Calculations on the recoil ejection of TiCl from the surface of initially bare TiN(100), then modified (added Cl: 8.4 per nm²) (kick along the outward normal to the group TiCl as a whole, which has 5 Ti-N bonds to the surface and whose Ti lies 2.21 Å below the highest atom, 0.71 nm² cell at 0 K) with r2SCAN molecular dynamics (remark: not checked against measurements) yield an outward kinetic energy left to the TiCl once it has escaped (estimated after a recoil of 10.87 eV) of 0.55 eV and an outward kinetic energy left to the TiCl once it has escaped (estimated after a recoil of 11.36 eV) of 1.54 eV.